Relaxed structures from a DFT study of PH3 adsorbed on Si(111), with one OH on each top Si atom

They can include metastable forms and reference structures, such as a clean host or a free molecule. Learned potentials proposed many of the starting structures, and made any amorphous part.

A slab (H21O9PSi54), relaxed in r2SCAN+rVV10 with the first 27 atoms held:
85
Lattice="11.531 0 0 -5.7655 9.9862 0 0 0 28" pbc="T T F"
H 1.922 1.11 5
H 5.765 1.11 5
H 9.609 1.11 5
H 0 4.439 5
H 3.844 4.439 5
H 7.687 4.439 5
H -1.922 7.768 5
H 1.922 7.768 5
H 5.765 7.768 5
Si 1.922 1.11 6.495
Si 5.766 1.11 6.495
Si 9.609 1.11 6.495
Si 0 4.438 6.495
Si 3.844 4.438 6.495
Si 7.687 4.438 6.495
Si -1.922 7.767 6.495
Si 1.922 7.767 6.495
Si 5.766 7.767 6.495
Si 0 0 7.28
Si 3.844 0 7.28
Si 7.687 0 7.28
Si -1.922 3.329 7.28
Si 1.922 3.329 7.28
Si 5.766 3.329 7.28
Si -3.844 6.657 7.28
Si 0 6.657 7.28
Si 3.844 6.657 7.28
Si 3.844 0.002 9.611
Si 7.697 0.002 9.629
Si 11.522 0.002 9.629
Si -1.921 3.33 9.631
Si 1.922 3.335 9.631
Si 5.767 3.335 9.631
Si 0.005 6.649 9.627
Si 7.683 6.649 9.628
Si 3.844 6.661 9.637
Si 0.003 2.22 10.416
Si 3.845 2.216 10.396
Si 7.687 2.22 10.416
Si -1.921 5.549 10.417
Si 5.761 5.55 10.439
Si 1.928 5.55 10.44
Si -3.843 8.877 10.375
Si 0 8.877 10.373
Si 3.845 8.874 10.446
Si 3.846 2.182 12.741
Si -3.836 8.848 12.711
Si -0.011 8.849 12.707
Si 0.004 2.192 12.772
Si 7.689 2.192 12.771
Si -1.921 5.52 12.772
Si 1.931 5.523 12.807
Si 5.757 5.52 12.805
Si 3.845 8.847 12.816
Si 1.93 1.059 13.519
Si 5.764 1.059 13.517
Si -1.922 7.744 13.516
Si 5.803 7.748 13.549
Si 1.883 7.754 13.544
Si 9.613 1.087 13.562
Si 0 4.404 13.554
Si 3.844 4.368 13.573
Si 7.689 4.404 13.553
O 1.948 0.888 15.185
O 5.755 0.882 15.183
O 9.614 1.028 15.229
O 3.841 4.116 15.214
O -0.02 4.286 15.222
O 7.706 4.287 15.22
O -1.924 7.691 15.186
O 1.722 7.745 15.211
O 5.959 7.723 15.215
H -1.946 8.554 15.614
H 1.43 8.589 15.578
H 6.228 8.568 15.595
H 2.008 1.716 15.677
H 5.738 1.708 15.679
H 9.634 1.887 15.666
H -0.004 5.128 15.69
H 7.692 5.131 15.686
H 3.821 4.906 15.79
H 3.829 8.067 16.956
P 3.726 6.701 17.284
H 2.593 6.84 18.123
H 4.657 6.746 18.354

A slab (H21O9PSi54), relaxed in r2SCAN+rVV10 with the first 27 atoms held:
85
Lattice="11.531 0 0 -5.7655 9.9862 0 0 0 28" pbc="T T F"
H 1.922 1.11 5
H 5.765 1.11 5
H 9.609 1.11 5
H 0 4.439 5
H 3.844 4.439 5
H 7.687 4.439 5
H -1.922 7.768 5
H 1.922 7.768 5
H 5.765 7.768 5
Si 1.922 1.11 6.495
Si 5.766 1.11 6.495
Si 9.609 1.11 6.495
Si 0 4.438 6.495
Si 3.844 4.438 6.495
Si 7.687 4.438 6.495
Si -1.922 7.767 6.495
Si 1.922 7.767 6.495
Si 5.766 7.767 6.495
Si 0 0 7.28
Si 3.844 0 7.28
Si 7.687 0 7.28
Si -1.922 3.329 7.28
Si 1.922 3.329 7.28
Si 5.766 3.329 7.28
Si -3.844 6.657 7.28
Si 0 6.657 7.28
Si 3.844 6.657 7.28
Si 3.846 -0.001 9.613
Si 7.694 0.003 9.629
Si 11.525 0.003 9.628
Si -1.922 3.33 9.63
Si 1.92 3.335 9.63
Si 5.767 3.335 9.631
Si 7.683 6.65 9.629
Si 0.006 6.651 9.63
Si 3.844 6.66 9.636
Si 0.001 2.221 10.416
Si 3.843 2.215 10.39
Si 7.686 2.222 10.419
Si -1.92 5.549 10.414
Si 1.929 5.549 10.439
Si 5.761 5.55 10.441
Si -3.842 8.876 10.38
Si 0.002 8.877 10.386
Si 3.844 8.876 10.434
Si 3.842 2.179 12.731
Si -3.834 8.848 12.718
Si -0.004 8.849 12.727
Si 0.001 2.192 12.771
Si 7.685 2.193 12.775
Si -1.92 5.52 12.768
Si 1.933 5.52 12.806
Si 5.757 5.522 12.81
Si 3.844 8.85 12.798
Si 1.928 1.062 13.519
Si 5.757 1.066 13.523
Si -1.919 7.741 13.521
Si 1.899 7.748 13.549
Si 5.796 7.754 13.545
Si 9.61 1.085 13.557
Si 0 4.404 13.553
Si 3.846 4.362 13.569
Si 7.692 4.406 13.555
O 1.944 0.903 15.186
O 5.727 0.918 15.191
O 9.61 1.006 15.225
O 3.849 4.092 15.208
O -0.02 4.289 15.22
O 7.717 4.297 15.223
O -1.922 7.672 15.192
O 1.79 7.717 15.218
O 5.921 7.751 15.215
H -1.907 8.531 15.628
H 1.596 8.574 15.616
H 6.151 8.61 15.59
H 2.002 1.734 15.671
H 5.639 1.752 15.667
H 9.608 1.861 15.67
H -0.013 5.133 15.685
H 7.734 5.142 15.685
H 3.884 4.87 15.799
H 3.87 7.974 17.09
P 4.048 6.605 17.368
H 5.247 6.766 18.105
H 3.217 6.59 18.518

A slab (H21O9PSi54), relaxed in r2SCAN+rVV10 with the first 27 atoms held:
85
Lattice="11.531 0 0 -5.7655 9.9862 0 0 0 28" pbc="T T F"
H 1.922 1.11 5
H 5.765 1.11 5
H 9.609 1.11 5
H 0 4.439 5
H 3.844 4.439 5
H 7.687 4.439 5
H -1.922 7.768 5
H 1.922 7.768 5
H 5.765 7.768 5
Si 1.922 1.11 6.495
Si 5.766 1.11 6.495
Si 9.609 1.11 6.495
Si 0 4.438 6.495
Si 3.844 4.438 6.495
Si 7.687 4.438 6.495
Si -1.922 7.767 6.495
Si 1.922 7.767 6.495
Si 5.766 7.767 6.495
Si 0 0 7.28
Si 3.844 0 7.28
Si 7.687 0 7.28
Si -1.922 3.329 7.28
Si 1.922 3.329 7.28
Si 5.766 3.329 7.28
Si -3.844 6.657 7.28
Si 0 6.657 7.28
Si 3.844 6.657 7.28
Si 3.844 0.005 9.611
Si 7.699 0.002 9.629
Si 11.52 0.002 9.629
Si -1.921 3.33 9.631
Si 1.922 3.334 9.632
Si 5.766 3.334 9.632
Si 0.004 6.648 9.627
Si 7.684 6.649 9.627
Si 3.844 6.661 9.638
Si 0.002 2.221 10.416
Si 3.845 2.217 10.404
Si 7.687 2.22 10.416
Si -1.921 5.549 10.419
Si 1.928 5.55 10.437
Si 5.761 5.55 10.438
Si -3.842 8.877 10.368
Si 0 8.877 10.367
Si 3.845 8.874 10.452
Si -3.832 8.849 12.7
Si -0.011 8.849 12.699
Si 0.002 2.192 12.771
Si 3.845 2.184 12.753
Si 7.687 2.192 12.771
Si -1.921 5.52 12.776
Si 1.931 5.523 12.803
Si 5.758 5.522 12.804
Si 3.844 8.846 12.827
Si 1.926 1.056 13.517
Si 5.765 1.056 13.517
Si -1.921 7.746 13.513
Si 1.877 7.751 13.545
Si 5.812 7.751 13.546
Si 9.611 1.089 13.565
Si 0.002 4.403 13.554
Si 3.844 4.375 13.576
Si 7.687 4.404 13.554
O 1.93 0.865 15.183
O 5.762 0.861 15.182
O 9.612 1.04 15.232
O 3.843 4.143 15.219
O -0.012 4.283 15.221
O 7.701 4.284 15.221
O -1.921 7.706 15.184
O 1.694 7.734 15.21
O 5.994 7.733 15.21
H -1.915 8.573 15.605
H 1.393 8.575 15.576
H 6.302 8.57 15.578
H 1.95 1.686 15.687
H 5.756 1.681 15.688
H 9.62 1.901 15.665
H 0.021 5.124 15.69
H 7.674 5.126 15.689
H 3.843 4.941 15.784
H 3.844 8.146 16.848
P 3.838 6.789 17.226
H 2.791 6.912 18.175
H 4.874 6.908 18.188
